Compound  Space group  System  Theory  Computed smallest direct gap [eV]
ZrPCl  #156  (0001) in-plane biaxial strain of +1.6%, no out-of-plane cell relaxation  GW (G₀W₀@PBE)  2.677
BaH2  Pnma  +1.2% uniaxial strain along [100]  HSE06@PBE  4.402
ordered W0.25Mo0.75S2  #25  biaxially strained by -0.75% in the (010) plane  rev-vdW-DF2  1.398
ordered Hf0.25Zr0.25Ti0.5O2  #6  biaxially strained by +1.6% in the (001) plane  PBE+U  3.631